Simulation summary

BiPdSb [P21/m, No. 11] / r2SCAN+rVV10 / colour CIELAB (L*) 83 / colour CIELAB (a*) -1 / colour CIELAB (b*) 1 / colour CIELAB (C*) 1
Zr2Hf5N2 [C2/m, No. 12] / r2SCAN / colour CIELAB (L*) 78 / colour CIELAB (a*) 0.00 / colour CIELAB (b*) 5 / colour CIELAB (C*) 5
PaCr4Zn3O12 [Im-3, No. 204] / r2SCAN+U / colour CIELAB (L*) 51 / colour CIELAB (a*) 2 / colour CIELAB (b*) 0.00 / colour CIELAB (C*) 2
Nb6O [C2/m, No. 12] / r2SCAN / colour CIELAB (L*) 80 / colour CIELAB (a*) 2 / colour CIELAB (b*) 3 / colour CIELAB (C*) 3
Ni4Hf3Ge4 [Immm, No. 71] / r2SCAN / colour CIELAB (L*) 75 / colour CIELAB (a*) -1 / colour CIELAB (b*) 2 / colour CIELAB (C*) 2
Al2Zn5Ag4 [P2/m, No. 10] / r2SCAN / colour CIELAB (L*) 89 / colour CIELAB (a*) 0.00 / colour CIELAB (b*) 1 / colour CIELAB (C*) 1
Y4AgAu2 [R-3m] / r2SCAN / colour CIELAB (L*) 72 / colour CIELAB (a*) 5 / colour CIELAB (b*) 17 / colour CIELAB (C*) 18
CaLa2Ni4Al2 [C2/m] / r2SCAN / colour CIELAB (L*) 79 / colour CIELAB (a*) 1 / colour CIELAB (b*) 1 / colour CIELAB (C*) 1
PtMgTe2 [Immm, No. 71] / r2SCAN+rVV10 / colour CIELAB (L*) 73 / colour CIELAB (a*) -1 / colour CIELAB (b*) 5 / colour CIELAB (C*) 5
NiTiAs2 [Pnma, No. 62] / r2SCAN / colour CIELAB (L*) 75 / colour CIELAB (a*) 2 / colour CIELAB (b*) 1 / colour CIELAB (C*) 2
AuCaSr [Pnma, No. 62] / r2SCAN / colour CIELAB (L*) 87 / colour CIELAB (a*) -1 / colour CIELAB (b*) 3 / colour CIELAB (C*) 3
Am2ThO6 [P-3m1, No. 164] / r2SCAN / colour CIELAB (L*) 40 / colour CIELAB (a*) -3 / colour CIELAB (b*) -7 / colour CIELAB (C*) 8
W4TiZr [F-43m, No. 216] / r2SCAN / colour CIELAB (L*) 81 / colour CIELAB (a*) -1 / colour CIELAB (b*) 3 / colour CIELAB (C*) 3
Ca2Pd4Ge3Bi [P-4m2, No. 115] / r2SCAN / colour CIELAB (L*) 84 / colour CIELAB (a*) -6 / colour CIELAB (b*) 27 / colour CIELAB (C*) 28
Al2Pd8Hf [Immm, No. 71] / r2SCAN / colour CIELAB (L*) 78 / colour CIELAB (a*) 4 / colour CIELAB (b*) -1 / colour CIELAB (C*) 4
SrLaZnGa [F-43m] / r2SCAN / colour CIELAB (L*) 86 / colour CIELAB (a*) -4 / colour CIELAB (b*) 0.00 / colour CIELAB (C*) 4
Pt4Ru [R-3m, No. 166] / r2SCAN / colour CIELAB (L*) 91 / colour CIELAB (a*) 0.00 / colour CIELAB (b*) 3 / colour CIELAB (C*) 3
Ga5PtZr [P4/mmm, No. 123] / r2SCAN / colour CIELAB (L*) 80 / colour CIELAB (a*) 4 / colour CIELAB (b*) 1 / colour CIELAB (C*) 4
Al8Ga2Pd [C2/m, No. 12] / r2SCAN / colour CIELAB (L*) 93 / colour CIELAB (a*) 0.00 / colour CIELAB (b*) -1 / colour CIELAB (C*) 1
AgAsSe2 [P4mm, No. 99] / r2SCAN / colour CIELAB (L*) 81 / colour CIELAB (a*) 0.00 / colour CIELAB (b*) 6 / colour CIELAB (C*) 6
WTiB3 [Cmcm, No. 63] / r2SCAN / colour CIELAB (L*) 79 / colour CIELAB (a*) -1 / colour CIELAB (b*) 3 / colour CIELAB (C*) 3
Ti3Zr2Hf2 [C2/m, No. 12] / r2SCAN / colour CIELAB (L*) 81 / colour CIELAB (a*) 2 / colour CIELAB (b*) 1 / colour CIELAB (C*) 2
Ca3CuAl3Ge2 [P-62m] / r2SCAN / colour CIELAB (L*) 80 / colour CIELAB (a*) 0.00 / colour CIELAB (b*) 3 / colour CIELAB (C*) 3
Mo5VTa4 [P4/mmm, No. 123] / r2SCAN / colour CIELAB (L*) 78 / colour CIELAB (a*) 1 / colour CIELAB (b*) -1 / colour CIELAB (C*) 1
Y8GeSi3Se4 [R-3m, No. 166] / r2SCAN / colour CIELAB (L*) 65 / colour CIELAB (a*) 2 / colour CIELAB (b*) 3 / colour CIELAB (C*) 4
TaNbMo3 [C2/m] / r2SCAN / colour CIELAB (L*) 82 / colour CIELAB (a*) 1 / colour CIELAB (b*) -2 / colour CIELAB (C*) 2
Ta5Se2 [I4/mmm, No. 139] / r2SCAN+rVV10 / colour CIELAB (L*) 76 / colour CIELAB (a*) -1 / colour CIELAB (b*) 11 / colour CIELAB (C*) 11
Ir5MgSc6 [Immm, No. 71] / r2SCAN / colour CIELAB (L*) 73 / colour CIELAB (a*) 7 / colour CIELAB (b*) 11 / colour CIELAB (C*) 13
Pd8Si2P [C2/m, No. 12] / r2SCAN / colour CIELAB (L*) 78 / colour CIELAB (a*) -2 / colour CIELAB (b*) 4 / colour CIELAB (C*) 4
Ga4Ag4Y3 [Immm, No. 71] / r2SCAN / colour CIELAB (L*) 74 / colour CIELAB (a*) 5 / colour CIELAB (b*) 7 / colour CIELAB (C*) 9
Al15Au3Cu2La5 [I4mm, No. 107] / r2SCAN / colour CIELAB (L*) 80 / colour CIELAB (a*) 1 / colour CIELAB (b*) 2 / colour CIELAB (C*) 2
Nb5Ti5As6 [Amm2, No. 38] / r2SCAN / colour CIELAB (L*) 80 / colour CIELAB (a*) 0.00 / colour CIELAB (b*) 4 / colour CIELAB (C*) 4